Simulation summary

Task: estimate the r²SCAN+DMFT at 600 K with a fixed double counting, paramagnetic, with an assumed rate for phonons result for CoFe4Si (space group P4/mmm, tetragonal).
Answer: ρ_DMFT(600 K) 139 μΩ cm and DMFT thermopower in the paramagnetic state at 600 K 7 μV/K

Q: What does r²SCAN+DMFT at 600 K with a fixed double counting, paramagnetic, with an assumed rate for phonons give for Co4Fe3Ge (space group P4/mmm, tetragonal)?
A: The ρ_DMFT(600 K) is 138 μΩ cm and the DMFT thermopower in the paramagnetic state at 600 K is -15 μV/K.

Task: estimate the r²SCAN+DMFT at 600 K with a fixed double counting, paramagnetic, with an assumed rate for phonons result for Co6Fe5Ga (space group Immm, orthorhombic).
Answer: ρ_DMFT(600 K) 126 μΩ cm and DMFT thermopower in the paramagnetic state at 600 K -10 μV/K

Task: estimate the r²SCAN+DMFT at 600 K with a fixed double counting, paramagnetic, with an assumed rate for phonons result for FeMn6Rh (space group P4/mmm, tetragonal).
Answer: ρ_DMFT(600 K) 116 μΩ cm and DMFT thermopower in the paramagnetic state at 600 K 0.0 μV/K

Q: What does r²SCAN+DMFT at 600 K with a fixed double counting, paramagnetic, with an assumed rate for phonons give for Mn8Co (space group I4/mmm)?
A: The ρ_DMFT(600 K) is 123 μΩ cm and the thermopower at 600 K from DMFT is -6.6 μV/K.

Q: What does r²SCAN+DMFT at 600 K with a fixed double counting, paramagnetic, with an assumed rate for phonons give for Ni2MnGa (space group I4/mmm)?
A: The ρ_DMFT(600 K) is 101 μΩ cm and the DMFT thermopower in the paramagnetic state at 600 K is 1 μV/K.

Q: What does r²SCAN+DMFT at 600 K with a fixed double counting, paramagnetic, with an assumed rate for phonons give for MnNiSb2 (space group P-3m1, trigonal)?
A: The ρ_DMFT(600 K) is 90 μΩ cm and the DMFT thermopower in the paramagnetic state at 600 K is -10 μV/K.

Task: estimate the r²SCAN+DMFT at 600 K with a fixed double counting, paramagnetic, with an assumed rate for phonons result for Fe6Ge6Tb (space group Immm, orthorhombic).
Answer: ρ_DMFT(600 K) 114 μΩ cm

Task: estimate the r²SCAN+DMFT at 600 K with a fixed double counting, paramagnetic, with an assumed rate for phonons result for FeCo7 (space group Fm-3m).
Answer: ρ_DMFT(600 K) 26 μΩ cm

Q: What does r²SCAN+DMFT at 600 K with a fixed double counting, paramagnetic, with an assumed rate for phonons give for CaCo4Y (space group F-43m, cubic) (remark: with mostly assumed scattering)?
A: The ρ_DMFT(600 K) is 91 μΩ cm.

Task: estimate the r²SCAN+DMFT at 600 K with a fixed double counting, paramagnetic, with an assumed rate for phonons result for ReNi (space group P4/mmm) (remark: with mostly assumed scattering).
Answer: ρ_DMFT(600 K) 13 μΩ cm and thermopower at 600 K from DMFT -27.8 μV/K

Q: What does r²SCAN+DMFT at 600 K with a fixed double counting, paramagnetic, with an assumed rate for phonons give for Co4Fe (space group I4/m, tetragonal)?
A: The ρ_DMFT(600 K) is 52 μΩ cm and the DMFT thermopower in the paramagnetic state at 600 K is 1 μV/K.